First-principles data

Crystal, Functional, Remark, "Harmonic-oscillator adsorption free energy at 10 Pa, 200 °C [eV]", "Harmonic-oscillator adsorption free energy at 10 Pa, 300 °C [eV]", "Harmonic-oscillator adsorption free energy at 10 Pa, 400 °C [eV]"
AlF2I adsorbed on an aluminum-terminated γ-TiAl(110) slab, rev-vdW-DF2, this method missed its lab check on binding energies, -0.92, -0.64, -0.37
AlI on Mo(111), RPBE//rev-vdW-DF2, the same calculation in rev-vdW-DF2 missed its lab check on binding energies, -2.05, -1.80, -1.55
BHF2 on W(110), optB88-vdW//rev-vdW-DF2, the same calculation in rev-vdW-DF2 missed its lab check on binding energies, 0.08, 0.34, 0.59
CH3CH(CH3)NCHCH3 adspecies on the Si termination of CoSi2(111), rev-vdW-DF2, this method missed its lab check on binding energies, 0.26, 0.56, 0.86